Simulation summary

FeSi-type chromium monogermanide, (001) facet, 9.4 Å slab
functional: r²SCAN
remark: doubtful
work function Φ: 4.26 eV

orthorhombic GaGe2Ni2 (Pmmn), (010) facet, 8.2 Å slab
functional: r²SCAN
work function Φ: 4.65 eV

cubic Ag2CuMg (Fm-3m), (110) facet, 4.4 Å slab
functional: HSE12s
remark: doubtful: the k-mesh, or the interpolation on it, may be too coarse
work function Φ: 4.04 eV

Mg3RhCu2 (P-3m1), (10-10) surface, 15.2 Å film
functional: GGA-PBEsol
work function Φ: 3.84 eV